Formula; Symmetry; Case; Theory; Remark; Result
bare Ru(0001); -; "reaction Hf(MeCp)2Me(OMe) → C14H19HfO* + H* (by C-H scission; Hf(MeCp)2Me(OMe) = methoxo(methyl)bis(methylcyclopentadienyl)hafnium) at a full inhibitor layer of butanethiol (bound by BuSH → C4H9S* + ½ H2; 5.7 per nm²), 1.57 nm² cell"; r²SCAN+rVV10; "not checked against measurements; a surface atom is drawn up, over an unknown barrier; from a constrained structure, not a true saddle; the inhibitors move aside, over an unknown barrier"; "ΔE‡ relative to the separated reactants 6.11 eV; activation energy Ea referenced to the adsorbed state 6.70 eV; increase in TS energy caused by the inhibitor, relative to the uninhibited surface, each at its best site 8.43 eV"
surface reaction HCOOH(ads) + F(ads) → HCOO(ads) + HF(ads) on Mo(110); -; -; harmonic transition-state theory on RPBE//rev-vdW-DF2; -; "log10 of the forward rate constant in s⁻¹ at 200 °C, per site at unit coverages 9.8; log10 of the forward rate constant in s⁻¹ at 300 °C, per site at unit coverages 10.3; log10 of the forward rate constant in s⁻¹ at 400 °C, per site at unit coverages 10.6; log10 of the reverse rate constant in s⁻¹ at 300 °C, per site at unit coverages 11.9"
bare α-Al2O3(0001); -; "surface Al atom (bonded to 3 O, and to Cl of the adsorbate; 0.4 Å above the adsorbate-free surface's top heavy atom) beside reacted Si2Cl6 (split into Cl5Si2 (on Al and O) and Cl (on Al)), coverage 0.73 per nm²"; HSE06 ΔSCF on r²SCAN+rVV10 geometries; "its lab check passed, but had no case like this; its calibration, in a metal, may not carry over; other products may be lower"; Al 2p3/2 core ionization energy (relative to the vacuum level of the surface with no adsorbate, calibrated using one experimental peak) 79.25 eV
single Cd atom on a freestanding h-BN monolayer with a tetravacancy made by removing one boron atom and its three nearest neighbours; -; -; r²SCAN+rVV10; not checked against measurements; energy barrier for passing through the monolayer from the landing site 2.37 eV
aqueous [Ru(C2H3O3)(H2O)4]²⁺; -; "octahedral, doublet, ligand bound by 1 alcohol OH and 1 carboxyl O, protonated at coordinated alcohol O; ligand, in any protonation state: glycolate"; B3LYP-D4/C-PCM with no outer waters; -; largest harmonic wavenumber 3789 cm^-1
Pd2Al3; P-3m1; Pd on Al's site, site of multiplicity 1 and symmetry -3m.; r²SCAN + dilute-defect thermodynamics; not checked against measurements; "Arrhenius formation energy at 300 °C at exact stoichiometry 2.92 eV; E_f^eff (300 °C, 0.2 at.% excess Al) 3.51 eV; E_f^eff (300 °C, 0.2 at.% excess Pd) 1.93 eV"
H-covered Si(100)-p(2×1) with all dimers doubly occupied (one H per dimer Si); -; "C atom (in C10H24MoN3; bonded to N and 3 C; one of 2 alike) of the adsorbed product of the step Si-H* + Mo(NtBu)2(NMe2)2 → Si-Mo(NtBu)2(NMe2)* + HNMe2, adsorbed at a surface density of 0.85 × 10¹⁴ per cm²"; r²SCAN ΔSCF on r²SCAN+rVV10 geometries; "its lab check passed, but had no case like this; the product may have lower forms"; C 1s core ionization energy (relative to the vacuum level of the surface with no adsorbate, calibrated using one experimental peak) 290.72 eV
interstitial O near the interface of amorphous HfO2 on amorphous InGaZn4O7; -; 7.1 Å into the amorphous InGaZn4O7 from interface 1, bonded to 1 In + 1 O + 1 Zn at charge 0, bonded to 1 Ga + 1 In + 1 Zn at charge -2; HSE06 hybrid DFT; "one site in one model; a metastable level; the glass itself may hold the carrier; the defect moves or rebonds away from this site; this method missed its lab check; includes rebonding"; ΔQ between the relaxed geometries of charge states 0 and -1 16.3 amu^½ Å
amorphous HfO2 with 6.7 OH/nm²; -; methanethiol adsorbed, in-plane cell area 1.19 nm², pressure of the gas 10 Pa; transition-state theory on HSE06-D3(BJ)//r²SCAN+rVV10; "not checked against measurements; one patch of a glass that a learned potential made"; log10 of the equilibrium fractional coverage by the intact molecule at 250 °C, ignoring reactions -3.8
F-transfer step from adsorbed AlH3F to the W(110) surface, AlH3F* → AlH3* + F*; -; -; optB88-vdW//rev-vdW-DF2; the same calculation in rev-vdW-DF2 missed its lab check; activation barrier relative to the adsorbed reactant 1.07 eV
ZrN; Fm-3m; F at an interstitial site, lowest-energy site, F coordinated by 4 Zr and 4 N, F from HF with H2 as by-product; RPBE on rescaled r²SCAN geometries; not checked against measurements; "solution energy E_sol excluding zero-point energy 3.18 eV; solution energy including r2SCAN zero-point energy 3.17 eV"
gaseous BaF2; -; name: barium difluoride; ωB97X-D3(BJ); -; "Ba partial atomic charge (Hirshfeld) 1.00 e; partial charge per F atom (Hirshfeld) -0.50 e"
CuAl2; I4/mcm; vacancies created by randomly removing Al atoms, 6.2 defects per 100 lattice sites, i.e. 9% of the Al sublattice; DFT (PBEsol); -; "typical Cu–Cu NN distance 2.36 Å; typical nearest-neighbor distance from Cu to Al 2.51 Å; typical Al–Al NN distance 2.70 Å"
perovskite (SrTiO3)_4 cell with 1 Sr missing and W occupying 1 of the Ti positions; -; most favorable arrangement found, cell and ions relaxed, space group P1, referred to pseudo-cubic axes a ≤ b ≤ c; r²SCAN+rVV10; "not checked against measurements; the cell is polar, so this may be a frozen ferroelectric's response; omits the quantum motion that keeps real SrTiO3 non-polar; includes local shifts around the defects"; ionic polarisation (point-charge model, formal valences) 17.7 μC cm⁻²
gas-phase reaction Ti(nPr)Cl3 → TiCl3 + nPr; -; -; a collision-limit estimate on ωB97M(2)//PBE0-D3(BJ); not checked against measurements; "upper bound on log10(k∞/s⁻¹) at 200 °C -4.4; upper bound on log10(k∞/s⁻¹) at 300 °C -0.3; upper bound on log10(k∞/s⁻¹) at 400 °C 2.7"
Cu_Si substitutional defect at the Σ5 (310)[001] symmetric tilt GB in CoSi2 (fluorite); -; in the boundary plane on an Si site, 1 solute per 0.89 nm²; r2SCAN meta-GGA; not checked against measurements; E_seg vs. substitutional solute in bulk CoSi2 (E_seg < 0: segregation favored) -1.13 eV